Calculated properties

Formula & Space group & Case & Method & N↑ − N↓ summed over all Be atoms [electrons] & N↑ − N↓ summed over all Ca atoms [electrons] & N↑ − N↓ summed over all Ga atoms [electrons] & N↑ − N↓ summed over all N atoms [electrons] \\
\hline
wurtzite GaN & No. 186 & Be replacing Ga paired with Ca replacing Ga, q = -1, S = 1/2, approximately C1 symmetry & PBEsol on HSE06 geometries & 0.00 & 0.04 & 0.01 & 0.95 \\